Computed values

Q: What does DFT-r2SCAN give for Cs5H3F2 (space group C2/m) (-1.2% equibiaxial strain in (001))?
A: The energy relative to the unstrained cell is 0.784 meV/atom and the mean in-plane stress, positive in tension is -0.357 GPa.

Q: What does PET-OMat-S (machine-learned potential) give for Mg3ZnO4 (space group Pmm2) (+1.5% equibiaxial strain in (001))?
A: The energy relative to the unstrained cell is 2.675 meV/atom and the mean in-plane stress, positive in tension is 2.441 GPa.

Q: What does DFT-PBEsol give for GaAl3BAs5 (space group R3m) (+0.75% equibiaxial strain in (0001))?
A: The energy relative to the unstrained cell is 1.174 meV/atom and the mean in-plane stress, positive in tension is 1.183 GPa.

Q: What does DFT-r2SCAN give for Mg5ZnTe6 (space group P-31m) (under uniaxial strain of +2% in the [0001] direction)?
A: The energy relative to the unstrained cell is 2.828 meV/atom and the uniaxial stress, positive in tension is 1.748 GPa.